{"formula": "rhombohedral Th2Fe7", "sg": "R-3m", "xc": "PBEsol", "mean spin polarisation of the phonon-limited current [%]": 15, "maximum spin polarization of the phonon-limited current over all directions [%]": 52, "unsigned mean current spin polarisation with phonon scattering alone [%]": 15, "smallest principal value of the phonon-limited resistivity tensor at room temperature [μΩ-cm]": 112.09}
{"formula": "AuNa2As", "sg": "Cmcm", "xc": "HSE06", "computed energy band gap [eV]": 0.8}